Simulation summary

compound; space group; method; result
AlIn₂P₂As; P3m1; DFT-PBEsol; bulk modulus 68 GPa
Cs₃HI₂; P4/mmm; PET-OMat-S+D3(BJ) (machine-learned potential); lowest optical phonon at the zone centre (negative if imaginary) -51.87 cm⁻¹